Calculated properties

| compound | space group | case | method | average volume per atom [A^3/atom] |
|---|---|---|---|---|
| AlKSeS | P-1, no. 2 | P-1-ordered, unlike-pair fraction 43% | r²SCAN | 28 |